DFT results

formula	system	functional	remark	oxygen K-edge absorption peak energy (5th of 5 peaks) [eV]
amorphous mixed oxide of indium, gallium and zinc in the atomic proportions 1:1:4	O atom (neighbours Zn at 2.01 Å (which has 4 O), In at 2.10 Å (5 O), Zn at 2.10 Å (5 O), In at 2.17 Å (5 O)), sample 3, generated by quenching, no defect introduced, smeared by 1 eV, energy axis anchored to the peak position measured for ZnO	r2SCAN with a full core hole	such values missed their lab check; a learned potential made the glass	545.0
non-crystalline InGaZnO₄ formed by cooling at 270 kelvin per picosecond	O atom (neighbours Ga at 1.85 Å (which has 4 O), Ga at 1.96 Å (4 O), Zn at 2.00 Å (4 O); 2.29 Å from the defect) at an O vacancy (charge +2; the missing O was bonded to 1 In, 1 Ga and 1 Zn; nearest metals In at 1.9 Å, Zn at 2.0 Å, Ga at 2.5 Å, Ga at 3.1 Å and Ga at 3.3 Å), 1 eV smearing, energy calibration from the experimental ZnO peak position	r2SCAN with a full core hole	such values missed their lab check; a learned potential made the glass	546.9
amorphous mixed oxide of indium, gallium and zinc in the atomic proportions 1:2:1	O atom (neighbours Ga at 1.84 Å (which has 4 O), Ga at 1.89 Å (4 O), In at 2.17 Å (5 O); 2.66 Å from the defect) at an O vacancy (charge 0; the missing O was bonded to 3 Ga; nearest metals Ga at 1.6 Å, Ga at 1.6 Å, Ga at 2.4 Å, Ga at 3.2 Å and Zn at 3.4 Å), 1 eV smearing, energy calibration from the experimental ZnO peak position	r2SCAN with half a core hole	such values missed their lab check; a learned potential made the glass	545.7
amorphous mixed oxide of indium, gallium and zinc in the atomic proportions 4:2:3	O atom (neighbours Ga at 2.03 Å (which has 5 O), In at 2.07 Å (5 O), In at 2.16 Å (5 O)), sample 2, generated by quenching, no defect introduced, smeared by 1 eV, energy axis anchored to the peak position measured for ZnO	r2SCAN with a full core hole	such values missed their lab check; a learned potential made the glass	540.2
amorphous ternary oxide containing indium and gallium in a mole ratio of 3 to 1	O atom (neighbours Ga at 1.86 Å (which has 4 O), Ga at 1.92 Å (5 O), In at 2.14 Å (6 O)), sample 2, generated by quenching, no defect introduced, smeared by 1 eV, energy axis anchored to the peak position measured for ZnO	r2SCAN with half a core hole	such values missed their lab check; a learned potential made the glass	547.2
amorphous Ga₂O₃	O atom (neighbours Ga at 1.86 Å (which has 5 O), Ga at 1.88 Å (4 O), Ga at 1.90 Å (5 O)), quenched structure 4 without defects, reorganized into a lower-energy form, spectrum broadened by 1 eV, energy scale aligned using the measured ZnO peak	r2SCAN with half a core hole	such values missed their lab check; a learned potential made the glass	545.1